{"formula": "RbHgF2Br", "sg": "No. 11", "case": "(010) facet, 7.3 Å film", "xc": "DFT-LDA", "remark": "doubtful: it includes the strain energy of another functional's geometry", "surface energy γ [J m⁻²]": 0.23}
{"formula": "LaCoBC", "sg": "No. 129", "case": "(001) facet, 7.7 Å film", "xc": "DFT (r2SCAN)", "remark": "doubtful: it includes the strain energy of another functional's geometry", "surface energy γ [J m⁻²]": 0.80}
{"formula": "Sr2Ag2In", "sg": "No. 15", "case": "(010) facet, 12.2 Å film", "xc": "DFT (r2SCAN)", "surface energy γ [J m⁻²]": 0.74}
{"formula": "MgCd3STe3", "sg": "No. 156", "case": "(11-20) facet, 4.5 Å film", "xc": "r²SCAN+D4+SOC", "remark": "doubtful: it includes the strain energy of another functional's geometry", "surface energy γ [J m⁻²]": 0.29}
{"formula": "Hf3N", "sg": "No. 182", "case": "(11-20) facet, 8.3 Å film", "xc": "hybrid DFT (HSE06)", "remark": "doubtful: it includes the strain energy of another functional's geometry", "surface energy γ [J m⁻²]": 2.84}
{"formula": "Cs2ThH2S4", "sg": "No. 2", "case": "(110) facet, 13.1 Å film", "xc": "DFT (PBEsol)", "surface energy γ [J m⁻²]": 0.35}
{"formula": "anticotunnite Mg2Si", "case": "(001) facet, 8.0 Å film", "xc": "r²SCAN+D4", "remark": "doubtful: it includes the strain energy of another functional's geometry", "surface energy γ [J m⁻²]": 0.84}
{"formula": "Sc6Zn5Sn", "sg": "No. 65", "case": "(010) facet, 14.2 Å film", "xc": "r²SCAN+rVV10", "surface energy γ [J m⁻²]": 1.68}